Computed values

Crystal & Space group & Functional & Volume [A^3/atom] \\
\hline
Hf₂ZrS₄Te₂ & P3m1 & vdW-DF3-opt2 & 24.5 \\